DFT results

Bi1 Mn1 in #194, Sb_Bi, Sb doping level: 6.25%
functional: DFT-LDA
cell spin magnetic moment: 47.16 μB
largest single-site spin moment (m_max): 2.946 μB

Cd1 F8 Mg3 in #47, Hᵢ⁰, periodic cell with 36 atoms
functional: DFT (PBE)
remark: doubtful
cell spin magnetic moment: 0.332 μB
largest single-site spin moment (m_max): 0.057 μB